DFT results

mBEEF predicts that Zr₂TaRu₆Sn₃ (space group Cmmm) has a calculated bandgap of 0.00 eV. PBEsol gives HfRhNiZn (space group I-4m2) a room-temperature resistivity of 11.8 μΩ cm. PBEsol predicts that Ba₃Au₂Cd₂As₄ (space group P3̄m1) has an elastic modulus C44 of 27.15 GPa, a polycrystalline Poisson's ratio ν (Hill average) of 0.264, a longitudinal wave velocity of the polycrystalline aggregate of 3.604 km s⁻¹, a transverse elastic wave velocity in the polycrystal of 2.040 km s⁻¹ and a Debye temperature from elastic wave velocities of 226.3 K. PBEsol predicts that RbZn₂BO₃Br₂ (space group R32) has a static dielectric constant of 5.0.